Computed values

We ran DFT-r2SCAN on interfacial Fe in the Mo(110)/Si3N4(0001) coincidence interface (beta polymorph of Si3N4) (one solute atom per 1.05 nm², matched at 15:2 surface cells, rotated by 19.5°, Si3N4 strained by 3.6% and 1.5%) (remark: not checked against measurements; an idealized interface, with no sites tried inside the Si3N4; the fracture surfaces are metastable; the parted face has a broken bond, near which the guest sits; includes a transfer of charge that parted faces wouldn't have) and found that its surface segregation energy, substitutional solute in bulk Mo to the Si3N4 fracture surface, negative if bound is -1.80 eV.

When the etch step (*O)SiF3 + CHF3(g) → *OCHF2 + SiF4(g) (CHF3 breaking the last Si-O back bond; once the site has reacted with 2 HF) on amorphous SiO2 with 4.1 F per nm² (at the Si that starts bonded to F at 1.56, F at 1.57, F at 1.57 and O at 1.60 Å, whose 1.60 Å bond breaks, 1.45 nm² cell) is calculated with HSE06-D3(BJ)//r2SCAN+rVV10 (remark: one edge is a state of the slab's back; one patch of a glass that a learned potential made; one site of one small amorphous model; the surface is metastable, as it has a lower form), the calculated HOMO–LUMO gap of the thin slab before the step, including surface states is 7.71 eV, the pre-reaction highest occupied energy level of the slab with respect to vacuum is -9.67 eV, the position of the slab's lowest empty level prior to reaction, with the vacuum level set to zero is -1.96 eV, the calculated E_gap (thin slab, incl. surface states, TS) is 4.06 eV, the calculated electronic gap of the thin product slab (surface states included, no gas-phase products present) is 7.69 eV and the top of the slab's occupied states relative to vacuum at the end of the step, with any evolved gas removed is -9.50 eV.

We ran DFT-r2SCAN on an O atom (bonded to 3 Ga; 3.69 Å from the defect) at an O vacancy (charge 0; the missing O was bonded to 3 Ga; nearest metals Ga at 1.5 Å, Ga at 1.6 Å, Ga at 2.1 Å, Ga at 3.2 Å and Ga at 3.4 Å) in amorphous Ga2O3 (remark: such values missed their lab check; a learned potential made the glass) and found that its NQCC C_Q for ¹⁷O is 6.66 MHz and its electric-field-gradient (EFG) asymmetry η is 0.22.

We ran DFT-HSE06 on the complex formed by vanadium on the Si site and a F interstitial in 4H-SiC (4H polytype, charge +1, spin 1/2, on the quasi-cubic site of Si, about C1 symmetry, nucleus: V with 1 F at 1.85 Å, 4 C at 1.91 to 2.14 Å and 3 Si at 2.52 to 2.57 Å, part of the defect and with the most spin) (remark: transition-metal guests' couplings missed their lab check; the orbital term is left out, and may be large) and found that its smallest-magnitude principal value of the ⁵¹V hyperfine tensor is 20.2 MHz, its principal ⁵¹V hyperfine coupling constant of intermediate magnitude is -55.7 MHz, its principal ⁵¹V hyperfine coupling constant of largest magnitude is -285 MHz and its core-polarization contribution to the isotropic ⁵¹V hyperfine coupling constant is -237 MHz.

We ran CCSD(T)//ωB97X-D3(BJ) on the gas-phase dissociative ionization e⁻ + Ni(allyl)2 → Ni(allyl) + allyl⁺ + 2 e⁻ (remark: not checked against measurements; some of this molecule's thresholds have a large triples correction) and found that its thermodynamic energy threshold E_thr at 0 K is 11.96 eV.

We ran r2SCAN on r2SCAN+rVV10 geometries on the reaction Ta-N + H2 → Ta-H + H-N of one molecule with one Ta-N bond in amorphous Ta3N5 network (at one 2.2 Å bond picked for a low transition state, with the attacked Ta bonded to 6 N, and the leaving N to 4 Ta at angles of 96°, 98° and 160° to the bond) (remark: the same calculation in r2SCAN+rVV10 missed its lab check on reaction energies; a learned potential made the glass; other bonds change too; the search is unsure in glasses with a metal; the attacked bond doesn't fully break) and found that its energy of reaction from the separated gas molecule and glass, negative when energetically favored is 0.04 eV.

When Be migration by the vacancy mechanism in zinc-blende ZnS (F-43m) (path: the lowest for long-range travel, on Zn's site, paired with a vacancy of Zn, charge -2) is calculated with DFT-r2SCAN (remark: not checked against measurements), the Em(ΔV/V0 = -1.5%, hydrostatic strain) is 1.691 eV, the Em(ΔV/V0 = +1.5%, hydrostatic strain) is 1.613 eV, the migration energy at -2% biaxial strain in the (001) plane for the most favorable orientation is 1.609 eV, the migration energy at +2% biaxial strain in the (001) plane for the most favorable orientation is 1.542 eV, the migration energy at -1% strain under uniaxial stress along [110], most favorable orientation is 1.633 eV and the migration energy at +1% strain under uniaxial stress along [110], most favorable orientation is 1.616 eV.

We ran RPBE//r2SCAN+rVV10 on a neutral P atom on N's site in H-covered GaN(000-1) surface (H on three top atoms in four, 1.05 nm² cell) (remark: r2SCAN+rVV10 missed its lab check) and found that its covered-site surface segregation energy relative to the fifth atomic layer (negative if favorable) is -0.24 eV, its energy change on moving the solute from the fifth atomic layer to a threefold top-layer site (negative if favourable) is -1.86 eV and its relative energy of the impurity in the third vs. the fifth atomic layer (negative if the third is more stable) is -0.28 eV.

We ran r2SCAN+rVV10//rev-vdW-DF2 on N2H4 adsorbed at Ru(10-15) with 2.4 nm⁻² of pre-adsorbed Me-amd (1.69 nm² cell, Me-amd: N,N'-dimethylacetamidinate) (remark: the same calculation in rev-vdW-DF2 missed its lab check on clean surfaces) and found that its E_ads (negative if bound) is -1.61 eV.

We ran r2SCAN ΔSCF on r2SCAN+rVV10 geometries on a C atom (in a molecule with no bond to the surface; bonded to 3 H and C; one of 2 alike) of intact adsorbed Ru(EtCp)2 on hydroxylated α-Al2O3(0001) (15.3 bridging OH/nm²) (coverage 0.73 per nm²) (remark: its lab check passed, but had no case like this) and found that its C 1s core-level binding energy (CLBE, from the surface's pre-adsorption vacuum level, aligned to one measured peak) is 289.31 eV.

When the reaction Al(N(CH3)2)3* → Al(N(CH3)2)2* + N(CH3)2* on Al-terminated RuAl(100) precovered with 1.9 Me-amd per nm² (1.61 nm² cell, Me-amd: N,N'-dimethylacetamidinate) is calculated with rev-vdW-DF2 (remark: this method missed its lab check on clean surfaces' barriers), the intrinsic activation energy of the surface step, from the adsorbed reactant is 0.84 eV, the Ea,app (from the gas-phase reactant) is -1.80 eV and the ΔΔE_TS (covered − clean, each vs. gas phase) is 0.37 eV.

When a Ga(P) center in 3C-GaP (charge 0, spin 1, about C3v symmetry, nucleus: P with 4 Ga at 2.36 Å, 7.72 Å from the atom with the most spin, mean of 6 alike) is calculated with r2SCAN on HSE06 geometries (remark: the ground state is unsure; the isotropic part lacks core polarization), the ³¹P isotropic hyperfine interaction a_iso is 11.2 MHz and the axial hyperfine parameter b of phosphorus-31 (with A∥ = a + 2b) is 3.84 MHz.

We ran DFT-PBEsol on the band of the bend of SiH bonded to three Si (2 modes per cell) at the reacting site before the step N-H* + Hf(NEtMe)4 → N-Hf(NEtMe)3* + HNEtMe on NH2/H-terminated Si(100)-(2×1) (one of each per dimer, all NH2 on the same side of the dimer row) (1.2 nm² cell) (remark: not checked against measurements) and found that its IIR per cell (E ⊥ surface) is 0.0 km/mol.

When polar o-phase (Pca21) Hf0.5Zr0.5O2(001) with RuAl(110) top and bottom contacts shorted together (8 cation planes thick, ordered alloy, CsCl-type RuAl strained to fit the film, abrupt single-domain model, polarization counted from cubic fluorite, with 1 O added for each outermost cation at its top interface, polarized away from the top interface) is calculated with spin-polarized r2SCAN+rVV10 on geometries relaxed without spin (remark: the same calculation in HSE06 missed its lab check; an electrode reconstructed), the electron Schottky barrier height with polarization pointing away from the interface is 1.69 eV, the electron barrier Φe at the interface with positive bound polarization charge is 1.75 eV, the hole injection barrier at the electrode from which the polarization points away is 2.93 eV and the hole barrier height for polarization directed toward the interface is 2.87 eV.

When the F-decorated V_O near the interface of amorphous Al2O3 on SnO(001) (2.7 Å into the SnO from interface 1) is calculated with HSE06+D3(BJ) (remark: one site in one model; includes a wider rearrangement of the stack; a lower state of another sort isn't counted; not checked against measurements), the E_bind(F) (relative to the isolated atom, εF at the VBM of SnO, positive if exothermic) is 3.44 eV, the BE w.r.t. free F atom (positive = bound, midgap EF in SnO) is 3.56 eV and the fluorine binding energy referenced to the isolated atom in the n-type limit (Fermi energy at the CBM of SnO, positive if favorable) is 3.68 eV.

We ran r2SCAN with half a core hole on an O atom (of a hydroxyl; neighbours Ga at 1.89 Å (which has 4 O), Zn at 2.03 Å (4 O); H at 0.999 Å; 1.0 Å from the defect) at interstitial H (charge +1; as a hydroxyl; nearest metals Ga at 2.4 Å, Zn at 2.4 Å, Zn at 2.5 Å, Zn at 2.9 Å and Zn at 3.0 Å) in Ga-Zn-O in the amorphous phase (Ga:Zn at. ratio 1:2) (1 eV broadening, energy scale calibrated to ZnO's measured peak) (remark: such values missed their lab check; a learned potential made the glass; includes a lasting rearrangement of the glass) and found that its O K-edge absorption onset at a cross section of 0.25 Mb is 533.51 eV, its O K-edge XAS intensity-weighted average energy (IWAE, 528–548 eV) is 540.30 eV, its E_peak (O K-edge XAS, peak 1 of 2) is 537.6 eV and its E_peak (O K-edge XAS, 2nd of 2 peaks) is 540.2 eV.

When one impact of a neutral 25 eV Ar atom on GaN(0001) with θ(Cl) = 3/4 ML, 1 ML being one per top Ga (incident along the normal, on a line that passes 1.42 Å from Cl 1.8 Å above the top and 0.16 Å from Ga 0.1 Å below the top, slab at 0 K, at the moment of the greatest force on the projectile) is calculated with DFT-r2SCAN (remark: not checked against measurements; one trajectory, not a mean), the E_pot − E_pot(slab at rest, projectile at ∞) is 11.16 eV.

When the recoil ejection of F from the surface of monoclinic HfO2(-111), initially bare, with 0.8 HF per nm² added (kick along the outward normal to the F atom, which has 2 F-Hf bonds to the surface and lies 0.81 Å below the highest atom, 1.31 nm² cell at 0 K) is calculated with r2SCAN molecular dynamics (remark: not checked against measurements; the fragment may still share charge with the slab where its flight was stopped), the est. post-escape outward K.E. of F (recoil energy 8.47 eV) is 0.08 eV.

When the reaction RhCl(CO)2* → Rh(CO)2* + Cl* on Rh(111) precovered with 5.0 C2H5 per nm² (1.01 nm² cell) is calculated with rev-vdW-DF2 (remark: this method missed its lab check on clean surfaces' barriers; the layer rearranges into a higher form than its reference, and a lower one may exist), the intrinsic activation energy of the surface step, from the adsorbed reactant is 0.14 eV.

When a Ga atom (bonded to 4 O at 1.82 to 1.89 Å) in amorphous oxide with a metal composition of In:Ga:Zn = 3:2:1 (defect-free, quenched sample 6) is calculated with LAK on r2SCAN geometries (remark: such values missed their lab check; a learned potential made the glass), the ⁷¹Ga quadrupolar coupling constant C_Q is 13.3 MHz.

When gaseous ZrF2(NMe2)2 (name: bis(dimethylamido)difluorozirconium) is calculated with binary-encounter-Bethe (BEB) theory on G0W0 levels//ωB97X-D3(BJ) (remark: not checked against measurements), the electron-impact TICS at 10 eV is 0.345 Å², the electron-impact TICS at 12 eV is 1.03 Å², the electron-impact TICS at 15 eV is 2.70 Å², the electron-impact TICS at 20 eV is 7.50 Å², the electron-impact TICS at 30 eV is 14.8 Å² and the electron-impact TICS at 50 eV is 21.3 Å².

When the surface step MoCl_ads → Mo_ads + Cl_ads on Mo3Si(110) (Si-terminated) with 5.9 O per nm² preadsorbed (1.35 nm² cell) is calculated with optB88-vdW//rev-vdW-DF2 (remark: the same calculation in rev-vdW-DF2 missed its lab check on clean surfaces' barriers; the barrier may be too high, as the path starts above the reactants' lowest state; the layer rearranges into a higher form than its reference, and a lower one may exist), the intrinsic activation energy of the surface step, from the adsorbed reactant is 1.12 eV and the ΔΔE_TS (covered − clean, each vs. gas phase) is -0.04 eV.

When the vapor-phase oxidative addition (OA) step Pt(CH3)2(CO)2 + CH3CH2I → Pt(C2H5)(CH3)2I(CO)2 is calculated with transition-state theory with Eckart tunneling on ωB97M-V//ωB97X-D3(BJ) (remark: this method missed its lab check on rates; may be far slower at low pressure; backside and radical paths weren't searched), the log₁₀ of the rate coefficient in cm³ molecule⁻¹ s⁻¹ at 100 °C in the high-pressure limit is -43.7, the log₁₀ of the rate coefficient in cm³ molecule⁻¹ s⁻¹ at 200 °C in the high-pressure limit is -37.7, the log₁₀ of the rate coefficient in cm³ molecule⁻¹ s⁻¹ at 300 °C in the high-pressure limit is -33.7 and the log₁₀ of the rate coefficient in cm³ molecule⁻¹ s⁻¹ at 400 °C in the high-pressure limit is -30.9.

We ran optB86b-vdW on r2SCAN geometries on vacancy-mediated migration of Au in Mo3Al (Pm-3n) (on Mo's site, paired with a vacancy of Mo, rich limits set by the pure elements or spontaneous vacancies, ignoring other compounds) (remark: the same calculation in r2SCAN missed its lab check; an upper bound; diffusion in real samples may be far faster) and found that its Mo-rich activation energy for diffusion via equilibrium vacancies is 5.33 eV and its Al-rich activation energy for diffusion via equilibrium vacancies is 5.03 eV.

We ran DFT-HSE06 on a Ta(i) center in beta-Si3N4 (net spin 2 μB at charge +1 and 1 μB at charge 0) (remark: such values missed their lab check) and found that its lattice relaxation energy in charge state +1, starting from the relaxed structure of charge state 0 is 0.65 eV, its Huang–Rhys factor on the q = +1 potential energy surface, starting from the q = 0 structure is 9.3, its effective vibrational quantum ħΩ at charge +1 along the generalized coordinate Q between charge states +1 and 0 is 57 meV, its lattice relaxation energy in charge state 0, starting from the relaxed structure of charge state +1 is 0.60 eV, its Huang–Rhys factor on the q = 0 potential energy surface, starting from the q = +1 structure is 8.8 and its effective vibrational quantum ħΩ at charge 0 along the generalized coordinate Q between charge states +1 and 0 is 54 meV.

We ran RPBE//r2SCAN+rVV10 on initially bare rutile GeO2(110), after adsorbing 8.4 HF per nm² (1.07 nm² cell) (remark: sensitive to the slab's thickness) and found that its ΔE_vac vs. the unmodified surface (referenced to the potential deep in the slab) is 0.05 eV.

When F on S's site in free-standing monolayer MoSSe (Janus 2H) is calculated with DFT-HSE06 (remark: the spin is unsure; such sites, shapes and spins missed their lab check), the net magnetic moment from spin at q = -1 is 2 μ_B.

We ran HSE06 on r2SCAN+rVV10 geometries on a free-standing ZrO2 slab (parent phase: polar orthorhombic Pca21, orientation: (001), cation layers: 6) (polar axis c, with 1 × (Cl⁻ added on the positive face and H⁺ added on the negative face) per 27 Å² cell) (remark: not checked against measurements; rough, as the bare film leaves this phase) and found that its formation energy per pair of surface charges from the clean film and HCl (negative when energetically favoured) is -0.751 eV.

When the gas-phase ligand exchange PtH2(MeCp)(CH3) + AlH3 → PtH3(MeCp) + AlH2(CH3) is calculated with ωB97X-D3(BJ), the entropy of the singlet transition state for step 1 of 2 relative to the separated reactants at 298 K and 1 bar is -152.5 J/(mol K) and the vibrational zero-point term in H(TS) − H(separated reactants) for elementary step 1 of 2 along the singlet route is 6.9 kJ mol⁻¹.

When Hf_Ga defect near the interface between amorphous Al2O3 and the amorphous InGa3Zn2O8 beneath it (0.2 Å into the amorphous InGa3Zn2O8 from interface 1, at a site bonded to 4 O) is calculated with TASK (remark: one site in one model; shallow levels aren't counted), the stable charge state across the a-InGa3Zn2O8 band gap is 1 e.

We ran LAK on r2SCAN geometries on the P-4m2 phase of Si3Ge with bismuth substituted for 3.12% of its germanium atoms (3.8×10²⁰ dopants per cm³) (ordered alloy, periodic array of neutral dopants, at the undoped r2SCAN lattice, no spin-orbit coupling) (remark: not checked against measurements) and found that its conduction valley energy at k = 0.33·Z (from Γ) relative to the CBM in the undoped host is 0.156 eV and its doping-induced change in the energy of the electron valley at 0.33 along the Γ→Z line above the conduction band edge is 0.102 eV.

We ran ωB97M-V//ωB97X-D3(BJ) on the gas-phase ligand-exchange reaction ZrF4 + GeH4 → ZrHF3 + GeH3F (remark: not checked against measurements) and found that its heat of reaction ΔH at 298 K is 163.7 kJ mol⁻¹, its Gibbs free energy of the products relative to the reactants at 100 °C and 1 bar is 154.3 kJ mol⁻¹, its Gibbs free energy of the products relative to the reactants at 200 °C and 1 bar is 151.8 kJ mol⁻¹, its Gibbs free energy of the products relative to the reactants at 300 °C and 1 bar is 149.2 kJ mol⁻¹ and its Gibbs free energy of the products relative to the reactants at 400 °C and 1 bar is 146.6 kJ mol⁻¹.